Ti2AlN in P63/mmc was studied in HSE06, where its calculated band gap equals 0.00 eV. Measurements on Ti2AlN (P63/mmc) find a band gap of 0 eV (MAX phase, a metal, no gap).